First-principles data

compound	system	functional	remark	Bader charge on Si at the site of attack [e]	partial charge (Bader) on the leaving O [e]
Si27C18O45H54 supercell representing low-k OSG (SiCOH) with 2 terminal methyls per 3 Si	reaction Si-O + HBr → Si-Br + H-O of one molecule with one Si-O bond, at one 1.64 Å bond picked for a low product, with the attacked Si bonded to 3 O and 1 C, and the leaving O to 2 Si at an angle of 134° to the bond, before the molecule comes	r2SCAN+rVV10	the glass is a bond-switching model	3.15	-1.64